First-principles data

Compound & Symmetry & Theory & Shortest distance from Ge to its first shell of neighbours [Å] & Longest distance from Ge to its first shell of neighbours [Å] \\
\hline
Co8Si3Ge & Pm & PBE & 2.339 & 2.605 \\
Ni2Pd2GeSi3 & Pm & PBEsol & 2.330 & 2.528 \\